{"formula": "TiCuIn", "sg": "P63mc", "case": "on the lattice of HfCuIn", "xc": "HSE06", "remark": "without LO-TO splitting", "highest phonon wavenumber at q = 0 (without LO–TO splitting) [1/cm]": 205}